Within r²SCAN+rVV10 with spin–orbit coupling, Ti on W's site beside a vacancy of Se in free-standing monolayer 2H-WSe2 (remark: such values missed their lab check) is found to have an E(0/−) - E_VBM of 0.45 eV, an E_CBM - E(0/−) of 0.96 eV, a vacuum-aligned ε(0/-1) of -4.64 eV, an E(−/2−) - E_VBM of 1.21 eV, an E_CBM - E(−/2−) of 0.20 eV and a vacuum-aligned ε(-1/-2) of -3.88 eV. A C atom (in CH3S; bonded to 3 H and S) of reacted MeSH (split into CH3S (on Mo) and H (on Mo)) on Mo(110), with half a layer of O in threefold hollows (2×1) (coverage 0.89 per nm²) was studied in r²SCAN on r²SCAN+rVV10 geometries (remark: other products may be lower), where its Bader charge on C in the ground state equals -0.14 e, its Bader charge of C with the core hole (hole charge included) equals -1.12 e and its extra electrons in the adsorbate's Bader volumes with the core hole relative to the ground state (overestimate of charge transfer) equals 0.66.